| Crystal | Space group | Case | Theory | Remark | Result | measured |
|---|---|---|---|---|---|---|
| AgCuIn4 intermetallic | I422 | - | PBEsol | - | volume 20.4 Å³ per atom | - |
| Al1 Ga1 N1 P1 | Pmc2_1 | (001)-plane biaxial strain: -0.75% | PBEsol | - | longest distance from Al to its first shell of neighbours 1.899 Å; strain normal to the (001) plane 0.373 % | - |
| ordered RbGeCl1.5I1.5 | Pmmm | - | PET-OMat-S (machine-learned potential) | without LO-TO splitting | top optical phonon 145 cm⁻¹ | - |
| calcium nickel silicide CaNi2Si2 | I4/mmm | - | MACE-MPA-0 (machine-learned potential) | - | volume 15.5 Å³ per atom | - |
| wurtzite ZnS | P63mc | - | GW (G₀W₀@PBE) | - | calculated band gap 3.41 eV | band gap 3.91 eV (2H, 2 K, gap at Gamma) |
| S3 Se1 Sn1 Ti1 | P3m1 | (0001)-plane biaxial strain: +2.4% | r²SCAN+rVV10 | - | volume 22.7 Å³ per atom | - |
| V6GeSi | Pm-3 | +1% uniaxial strain along [001] | PBE | - | density of states within about 0.2 eV of the Fermi level 1.405 states/eV per atom; energy relative to the unstrained cell 0.501 meV/atom; uniaxial stress, positive in tension 1.729 GPa | - |
| cerium lead gallium oxide CePbGa2O6 | R32 | ε_[0001] = -1.5%, uniaxial | PBE | doubtful: the differences between the cells may be largely numerical noise or rounding | hole mass (harmonic mean over directions) 1.892 m_e | - |
| GeSiO4 | P21 | +1.5% uniaxial strain along [100] | HSEsol | - | calculated smallest direct gap 6.437 eV | - |
| CuCoNi2 intermetallic | P-6m2 | - | PET-OMat-S (machine-learned potential) | without LO-TO splitting | top optical phonon 290 cm⁻¹ | - |
| titanium platinum sulfide TiPtS4 | P2/m | - | vdW-DF-C09 | doubtful: it includes the strain energy of another functional's geometry | energy of formation -0.98 eV per atom | - |
| β-Ge3N4 | P6_3/m | P63 starting geometry | r²SCAN+D3(BJ) | doubtful: it includes the strain energy of another functional's geometry | energy relative to the P63/m structure 0.03 meV/atom | - |